First-principles data

According to HSE06-D3(BJ)//r2SCAN+rVV10, the reaction Cl* + H* → HCl(g) (recombinative desorption) at neighbouring atoms of two dimers in one row (Si-Cl and Si-H) on otherwise H-covered Si(001)-2×1, calculated in a cell of four dimers (1.18 nm² slab cell) (remark: not checked against measurements) has a reaction energy (to the separated products) of 3.15 eV, a reaction energy (to the adsorbed products, before desorption) of 3.05 eV and a desorption energy of the gaseous product of 0.10 eV.